Crystal & System & Theory & Remark & Result \\
\hline
a-Si$_{3}$N$_{4}$ surface at coverages of 4.3 nm⁻² for NH$_{2}$ and 4.3 nm⁻² for NH & surface N atom (bonded to H and Si, and to O of the adsorbate; 0.5 Å below the adsorbate-free surface's top heavy atom) beside reacted O2 (split into O (on N) and O (on Si)), coverage 0.86 per nm² & r²SCAN on r²SCAN+rVV10 geometries & one small patch, and a learned potential made the glass; the surface is metastable, as it has a lower form; other products may be lower & Q$_{Bader}$ of N (ground state) -0.85 e \\
silanol-terminated SiO$_{2}$ (α-cristobalite, (101) face) with 4.9 single ≡Si–OH sites per nm² & N atom (in H2MgN; bonded to 2 H and Mg) of the adsorbed product of the step O-Mg(C5H5)* + NH3 → O-Mg(NH2)* + CpH (earlier: MgCp2 binds at O-H and loses Cp as CpH), coverage 0.61 per nm² & r²SCAN on r²SCAN+rVV10 geometries & the product may have lower forms & Q$_{Bader}$ of N (ground state) -1.57 e; Bader atomic charge q(N) in the core-hole final state, hole charge counted -1.29 e; number of electrons gained by the adsorbate on core-hole formation from Bader analysis, which overestimates the charge transfer 0.07 \\
GaN (10$\bar{1}$0) face with all top gallium sites singly occupied by NH$_{2}$ and all top nitrogen sites singly occupied by hydrogen & N atom (in C6H6N; bonded to H and C, and to Ga of the surface; accepting an H bond from N, donating an H bond to N) of the adsorbed product of the step NH2* + aniline → NHPh* + NH3, coverage 1.01 per nm² & r²SCAN on r²SCAN+rVV10 geometries & the product may have lower forms & Q$_{Bader}$ of N (ground state) -1.41 e; Bader atomic charge q(N) in the core-hole final state, hole charge counted -1.29 e; number of electrons gained by the adsorbate on core-hole formation from Bader analysis, which overestimates the charge transfer 0.28 \\